{"formula": "LaCu2GaGe", "sg": "P4/nmm", "case": "(100) slab, 8.4 Å thick film", "xc": "mBEEF", "remark": "doubtful: it includes the strain energy of another functional's geometry", "surface energy per unit area [J m⁻²]": 1.30}
{"formula": "Ba2Pt3AuGa4", "sg": "P-4m2", "case": "neutral Pt vacancy (5-fold site), 30-atom cell, from the pure elements", "xc": "MACE-MPA-0 (machine-learned potential)", "defect formation enthalpy ΔHf [eV]": 2.06}
{"formula": "tantalum arsenide (TaAs)", "sg": "I4_1md", "case": "titanium-for-tantalum substitution, substituted fraction x = 1/18", "xc": "r2SCAN", "remark": "doubtful", "substitution energy [eV]": -0.73}
{"formula": "NaBa3RuO6", "sg": "R-3c", "xc": "AK13", "remark": "not the ground state", "largest atomic spin magnetic moment [μ_B]": 2.091}
{"formula": "TaMoO4", "sg": "Cmmm", "case": "(100) slab, 6.9 Å thick film", "xc": "PBEsol", "electronic DOS in a window of about ±0.2 eV centered on the Fermi energy [states/eV per atom]": 0.734}
{"formula": "CaZnGe2N4", "sg": "I-4", "xc": "r2SCAN", "volume per atom [Å³/atom]": 12.5}
{"formula": "Cs3BiTe3", "sg": "R3m", "xc": "MACE-MPA-0+D3(BJ) (machine-learned potential)", "volume per atom [Å³/atom]": 48.2}
{"formula": "SrRuGe3", "sg": "P63/mmc", "case": "(11-20) surface, 9.2 Å film", "xc": "HSE06", "remark": "doubtful: it includes the strain energy of another functional's geometry", "surface energy per unit area [J m⁻²]": 1.19}